First-principles data

Task: estimate the r²SCAN+rVV10 result for the (0001) face of rhombohedral Ba-Cd-In-Bi compound BaCdInBi2 [#166].
Answer: workfunction 4.15 eV